{"formula": "Rh (fcc) sigma-9 (221)[1-10] symmetric tilt boundary containing Mn", "case": "one segregated atom for every 0.87 nm² of boundary", "xc": "PBEsol", "remark": "the same calculation in r2SCAN missed its lab check", "minimum segregation energy over all sites, relative to a substitutional site in bulk Rh (negative if bound) [eV]": -0.06}